Simulation summary

At the r2SCAN+D3(BJ)-ATM level, the (010) facet of orthorhombic Ag2Se (silver selenide) (Pnma) (7.2 Å film) shows a γ_surf of 0.6 J/m^2.
According to B3LYP, Ru2OsP12 (P1) has an absorption edge at α = 10 μm⁻¹ of 2.961 eV, a reflectance R at λ = 589 nm of 34.62 %, a n(589 nm) of 3.859, an extinction coefficient at 589 nm of 0.000, a n(193 nm) of 2.893 and an extinction coefficient at 193 nm of 3.094.
According to r2SCAN meta-GGA, the neutral point defect La_Zr (site 2 of 2) in rhombohedral La4Zr3O12 (lanthanum zirconium oxide) (R-3) (38-atom cell) has a net spin magnetic moment per cell of 1 Bohr magnetons and a largest local spin magnetic moment μ_spin of 0.284 Bohr magnetons.
According to BLYP, rhombohedral V2GaC (vanadium gallium carbide) (R-3m) has an electronic DOS in a window of about ±0.2 eV centered on the Fermi energy of 0.630 states/eV per atom and a mean carrier speed at the Fermi energy of 3.122 10⁵ m/s.
According to r2SCAN meta-GGA, the neutral point defect V_Mo (site 1 of 2) in hexagonal TaNbMo4P6 (tantalum niobium molybdenum phosphide) (P-6m2) (48-atom cell, from the pure elements) (remark: doubtful) has a formation energy E_f of 2.8 eV.
According to optB88-vdW, a nanosheet of orthorhombic WMoS4 (tungsten molybdenum sulfide) (Cmm2) (3 layers) has an ionization energy of 5.5 eV.
At the r2SCAN+SOC level, the (110) surface of Cs2ThH2S4 (P-1) (6.5 Å film) shows an ionization energy of 4.8 eV.
At the GGA-PBEsol level, rhombohedral Ga7Al7O12F2 (R-3) (far pair) shows an electronic DOS in a window of about ±0.4 eV centered on the Fermi energy of 0.099 states/eV per atom.
According to GGA-PBEsol, the (100) facet of tetragonal intermetallic SrCo2Ga2 (P4/nmm) (8.3 Å film) has an E_vac − EF of 3.5 eV.
According to HSE06 hybrid DFT, the point defect In_Zn in trigonal Mg3Y3AgCuZn (P3) (1 in 6) has an energy of substitution of -0.5 eV.
According to SCAN+rVV10, the (10-10) facet of trigonal Y3PTe2 (P-3m1) (10.7 Å film) (remark: doubtful: it includes the strain energy of another functional's geometry) has a γ_surf of 1.2 J/m^2.
At the HISS level, orthorhombic ThCrS3 (thorium chromium sulfide) (Pnma) (remark: not the ground state; doubtful) shows a calculated Eg of 0.8 eV.